When Ca₄Zn [I4/m] (on the lattice of Sr4Zn) is calculated with DFT-PBEsol (remark: without LO-TO splitting), the highest Γ-point phonon frequency is 123 cm^-1.

We ran DFT-r2SCAN on tetragonal SrCuO₂ (-1.6% biaxial strain in the (001) plane) and found that its lowest zone-center optical phonon frequency (negative if imaginary) is 158.9 cm^-1.

When WRuCu2 [I4/mmm] is calculated with DFT-PBEsol, the electronic density of states near the Fermi level (within about 0.2 eV) is 0.563 states/eV per atom, the average vF is 4.928 10⁵ m/s, the modulus of rigidity (Hill average) is 76.04 GPa, the VRH-averaged elastic modulus E is 207.2 GPa, the elastic stiffness coefficient c11 is 339.4 GPa and the elastic stiffness coefficient c12 is 272.3 GPa.

When Li2MgSnSe4 [I-4] is calculated with rMGGAC (remark: doubtful: the run may have ended in a false, metastable or unconverged electronic or spin state), the mh* (harmonic average over directions) is 0.727 m_e.

We ran DFT-PBEsol on ordered W₀.₅Mo₀.₅Si₂ [P4/mmm] and found that its phonon contribution to the basal-plane electrical resistivity at 300 K is 15.69 micro-ohm cm, its phonon-limited resistivity along the c axis at 300 K is 10.75 micro-ohm cm, its total EPC strength λ is 0.093 and its electron mean free path (EMFP) at 300 K is 38.10 nm.

We ran DFT-PBEsol on LiZnP [F-43m] (-3% biaxial strain in the (111) plane) and found that its E_strain is 17.04 meV atom⁻¹ and its ⟨σ∥⟩ (tension positive) is -5.894 GPa.

When SrMg₂P₂O₈ [R3̄] is calculated with r2SCAN+D4, the volume is 11.1 Å³/atom.

When ScCoNi₂B₂ [Cccm] is calculated with vdW-DF-cx, the computed energy band gap is 0.00 eV.

We ran DFT-HSE06 on BaPdInZn₂ [I4mm] and found that its lowest zone-center optical phonon frequency (negative if imaginary) is 27.47 cm^-1.

We ran r2SCAN+rVV10 on Ti3S5Te [P31m] (remark: without LO-TO splitting) and found that its highest Γ-point phonon frequency is 371 cm^-1.

We ran optB88-vdW on IrPt₂ [I4/mmm] and found that its volume is 15.4 Å³/atom.

We ran DFT-PBEsol on kotulskite (palladium monotelluride) [P6₃/mmc] and found that its electronic density of states near the Fermi level (within about 0.2 eV) is 0.508 states/eV per atom, its average vF is 5.911 10⁵ m/s, its Drude plasma energy ħω_p averaged over directions is 5.910 eV, its free-carrier plasma energy in the ab plane is 5.371 eV, its unscreened plasma frequency along c is 6.862 eV and its orientation-averaged ρλ product is 9.332 10⁻¹⁶ Ω m².

We ran SevenNet-l3i5 (machine-learned potential) on InSbO₄ (indium antimonate) [C2/m] and found that its formation energy per atom is -1.39 eV/atom.

We ran DFT-PBEsol on Zr₃NbTi₄Ge₄ [Amm2] and found that its formation energy per atom is -0.75 eV/atom.

We ran DFT-HSE06 on Na₂TaBiO₆ [R3] and found that its computed energy band gap is 2.92 eV.

We ran PET-MAD-S 1.6+D3(BJ) (machine-learned potential) on NaYPoTe [R3̄m] and found that its lowest zone-center optical phonon frequency (negative if imaginary) is 29.22 cm^-1.